Simulation summary

PdZn5, (010) slab, about 12 Å thick, with Cd for the outermost Zn | PBEsol | DOS near EF (about ±0.2 eV): 0.288 states/eV per atom
Mg2AuAg (Fm-3m), (110) surface, 11.5 Å film | HSEsol | DOS near EF (about ±0.2 eV): 0.317 states/eV per atom
TaNiSi (R-3m), (10-11) surface, 9.9 Å film | r2SCAN | DOS near EF (about ±0.2 eV): 0.665 states/eV per atom
Ru3RhPt2 (#156), (11-20) slab, 4.1 Å film | r2SCAN+D3(BJ) (remark: doubtful) | DOS near EF (about ±0.2 eV): 1.523 states/eV per atom
triclinic IrTe2 (#2), (100) slab, 9.1 Å film | PBEsol | DOS near EF (about ±0.2 eV): 0.395 states/eV per atom
W2P3 (#12), (001) slab, 7.6 Å film | r2SCAN | DOS near EF (about ±0.2 eV): 0.583 states/eV per atom
IrRh2Ni2Al5 (#123), (110) slab, 6.2 Å film | r2SCAN | DOS near EF (about ±0.2 eV): 0.436 states/eV per atom
Co4NiAl5 (#123), (110) slab, 8.0 Å film | HSE06 | DOS near EF (about ±0.2 eV): 0.289 states/eV per atom
Ti3Se4 (#12), (010) slab, 3.5 Å film | PBEsol | DOS near EF (about ±0.2 eV): 0.945 states/eV per atom
ScAuAg (#123), (110) slab, 9.9 Å film | r2SCAN | DOS near EF (about ±0.2 eV): 0.571 states/eV per atom
ScTi2Ga4 (#139), (101) slab, 12.5 Å film | r2SCAN+SOC | DOS near EF (about ±0.2 eV): 0.856 states/eV per atom
D022 MoNi3 (#139), (100) slab, 3.5 Å film | PBEsol | DOS near EF (about ±0.2 eV): 1.620 states/eV per atom